DFT results

Formula	Space group	System	Theory	E_f [eV atom⁻¹]	experiment
orthorhombic LaScO3	Pnma	-	B3LYP	-3.86	-
La3Si2	P4/mbm	on the r2SCAN structure	RPA	-0.64	-
tetragonal NdVO4	I41/amd	-	DFT-LDA	-3.28	-
orthorhombic KCN	Pmmn	-	revTPSS	-0.32	KCN (Fm-3m): formation enthalpy -113 kJ/mol, or -0.3904 eV/atom (298 K)
CoF2	P42/mnm	-	revTPSS	-1.75	formation enthalpy -157 kcal/mol (298 K)
Er2CdS4 spinel	-	-	optB88-vdW	-1.80	-
cubic CeAl2	Fd-3m	-	RPBE	-0.47	formation enthalpy -175.73 kJ/mol, or -0.6071 eV/atom (298 K)
cubic BaSnO3	Pm-3m	-	r2SCAN meta-GGA	-2.46	-